{"formula": "AgAuH6K2", "sg": "I4/mmm", "xc": "r²SCAN", "hole effective mass (harmonic mean over directions) [m0]": 0.285, "max. Γ phonon freq. (computed cell) [cm⁻¹]": 1865, "mixing energy relative to KAuH3 and KAgH3 in the I4/mmm structure [meV/atom]": -30.94}
{"formula": "AlCl6La", "sg": "Fm-3m", "xc": "EV93", "remark": "doubtful", "hole effective mass (harmonic mean over directions) [m0]": 2.045}
{"formula": "CsLi2Sb", "sg": "Fm-3m", "xc": "AK13", "hole effective mass (harmonic mean over directions) [m0]": 0.390}
{"formula": "Ag2BaSeSiTe3", "sg": "Cm", "xc": "HLE16", "hole effective mass (harmonic mean over directions) [m0]": 0.556}